First-principles data

| Crystal | Symmetry | System | Functional | Remark | Result |
|---|---|---|---|---|---|
| 4H-SiC | P63mc | Mg on Si's site next to interstitial H | r²SCAN | - | binding energy (isolated defects minus complex) for (Mg_Si–H_i)• formed from Mg_Si× + H_i• 1.47 eV; binding energy (isolated defects minus complex) for (Mg_Si–H_i)× formed from Mg_Si′ + H_i• 1.90 eV; binding energy (isolated defects minus complex) for (Mg_Si–H_i)′ formed from Mg_Si′′ + H_i• 2.37 eV |
| monoclinic gallium oxide | - | S–vacancy defect pair (S_O–V_O) | HSE | S_O–v_O(+6) may not be converged; the host may rearrange around S_O–v_O(+6); S_O(+4) may not be converged; the host may rearrange around S_O(+4) | binding energy (isolated defects minus complex) for (S_O–V_O)•••••• formed from S_O•••• + V_O•• -1.87 eV |
| HfZrO4 (HZO) | Pc | F–Sc defect pair (F_O–Sc_Hf), long-range-ordered alloy | r²SCAN | - | binding energy (isolated defects minus complex) for (F_O–Sc_Hf)• formed from F_O• + Sc_Hf× 0.25 eV; binding energy (isolated defects minus complex) for (F_O–Sc_Hf)× formed from F_O• + Sc_Hf′ 0.46 eV; binding energy (isolated defects minus complex) for (F_O–Sc_Hf)′ formed from F_O× + Sc_Hf′ 0.13 eV; binding energy (isolated defects minus complex) for (F_O–Sc_Hf)′′ formed from F_O′ + Sc_Hf′ 0.13 eV |
| monoclinic zirconia | P2_1/c | Y–F defect pair (Y_Zr–F_i) | HSE | Y_Zr–F_i can rearrange into a lower defect; F_i can rearrange into a lower defect | binding energy (isolated defects minus complex) for Fermi level in the middle of the gap 0.20 eV; binding energy (isolated defects minus complex) for Fermi level at the conduction band minimum 0.20 eV |
| bixbyite indium oxide | - | Sn–F defect pair (Sn_In–F_i) | r²SCAN | F_i can rearrange into a lower defect | binding energy (isolated defects minus complex) for (Sn_In–F_i)× formed from Sn_In• + F_i′ 0.45 eV |
| zinc-blende GaAs | F-43m | B on Ga's site next to Be on Ga's site | HSE | - | binding energy (isolated defects minus complex) for Fermi level at the valence band maximum -0.05 eV; binding energy (isolated defects minus complex) for Fermi level in the middle of the gap -0.05 eV; binding energy (isolated defects minus complex) for Fermi level at the conduction band minimum -0.05 eV; binding energy (isolated defects minus complex) for neutral pair from neutral constituents -0.05 eV |
| zinc-blende SiGe | - | P–P defect pair (P_Ge–P_Si), long-range-ordered alloy | HSE | P_Ge–P_Si can rearrange into a lower defect; P_Si(+1) can rearrange into a lower defect | binding energy (isolated defects minus complex) for (P_Ge–P_Si)• formed from P_Ge• + P_Si• + e⁻ -0.01 eV; binding energy (isolated defects minus complex) for (P_Ge–P_Si)× formed from P_Ge• + P_Si• + 2 e⁻ 0.56 eV |
| m-hafnium oxide | - | Ba–Lu defect pair (Ba_Hf–Lu_Hf) | HSE | the host may rearrange around Ba_Hf–Lu_Hf(0); the host may rearrange around Ba_Hf(0) | binding energy (isolated defects minus complex) for neutral pair from neutral constituents 0.66 eV |
| wurtzite aluminum nitride | P6_3mc | C–Mg defect pair (C_N–Mg_Al) | HSE | C_N–Mg_Al(+5) can rearrange into a lower defect; C_N–Mg_Al(+5) may not be converged; C_N(+5) may not be converged | binding energy (isolated defects minus complex) for Fermi level at the valence band maximum 2.89 eV |
| alpha-quartz silica | - | Al–H defect pair (Al_Si–H_i) | PBE0 | - | binding energy (isolated defects minus complex) for (Al_Si–H_i)• formed from Al_Si× + H_i• 0.63 eV; binding energy (isolated defects minus complex) for (Al_Si–H_i)× formed from Al_Si′ + H_i• 1.78 eV |
| diamond cubic Si | Fd-3m | vacancy of Si next to interstitial Li | HSE | - | binding energy (isolated defects minus complex) for Fermi level at the valence band maximum 0.26 eV |
| wurtzite zinc oxide | P6_3mc | Cl–N defect pair (Cl_O–N_O) | HSE | the host may rearrange around N_O(+3) | binding energy (isolated defects minus complex) for Fermi level at the valence band maximum -1.32 eV |
| alpha-alumina | R-3c | N–Y defect pair (N_O–Y_Al) | HSE | the host may rearrange around N_O–Y_Al(+3) | binding energy (isolated defects minus complex) for (N_O–Y_Al)••• formed from N_O••• + Y_Al× 0.78 eV |
| rutile germanium dioxide | - | F–Si defect pair (F_O–Si_Ge) | HSE | - | binding energy (isolated defects minus complex) for Fermi level at the valence band maximum 0.12 eV; binding energy (isolated defects minus complex) for Fermi level in the middle of the gap 0.12 eV; binding energy (isolated defects minus complex) for Fermi level at the conduction band minimum 0.12 eV; binding energy (isolated defects minus complex) for neutral pair from neutral constituents 0.12 eV |
| rutile (titanium dioxide) | - | Nb–vacancy defect pair (Nb_Ti–V_Ti) | r²SCAN | sensitive to the host's soft mode | binding energy (isolated defects minus complex) for (Nb_Ti–V_Ti)′′′ formed from Nb_Ti• + V_Ti′′′′ 0.29 eV |
| sinoite (disilicon dinitride oxide) | - | nitrogen–silicon divacancy (V_N–V_Si) | HSE | v_N–v_Si(-3) can rearrange into a lower defect; v_N–v_Si(-3) may not be converged; v_N–v_Si can rearrange into a lower defect; v_N can rearrange into a lower defect; the host may rearrange around v_Si(-2); v_Si can rearrange into a lower defect | binding energy (isolated defects minus complex) for (V_N–V_Si)′′′ formed from V_N′ + V_Si′′ 5.06 eV |
| zinc-blende InP | F-43m | O on P's site next to a vacancy of P | HSE | the host may rearrange around O_P–v_P(0) | binding energy (isolated defects minus complex) for Fermi level at the conduction band minimum 0.70 eV; binding energy (isolated defects minus complex) for neutral pair from neutral constituents 1.10 eV |